First-principles data

crystal	system	functional	remark	log10(ν / s⁻¹) of the reaction out of the adsorbed state at 250 °C	log10 of the rate constant from the adsorbed state in s⁻¹ at 250 °C
amorphous SiO₂ surface bearing 4.1 OH groups per nm²	reaction [C2H3O2]* + HfCp(NMe2)3 → NMe2* + [C2H3O2]Hf(C5H5)(NMe2)2 (HfCp(NMe2)3 = (cyclopentadienyl)tris(dimethylamido)hafnium) at a full inhibitor layer of acetic acid (bound by AcOH + OH* → C2H3O2* + H2O; 3.4 per nm²), less one molecule per cell,, 1.45 nm² supercell, gas pressure 10 Pa	transition-state theory on r²SCAN+rVV10	not checked against measurements; an unconfirmed saddle; one patch of a glass that a learned potential made; the slab has a lower form; with estimated vibrations	10.2	-1.3
Ru(0001) with 1 ML of H in fcc hollow sites	reaction BuSH → SH* + C4H9* (BuSH = butanethiol), 1.01 nm² supercell, gas pressure 10 Pa	transition-state theory on r²SCAN+rVV10	this method missed its lab check on sticking probabilities; with estimated vibrations	12.0	-2.2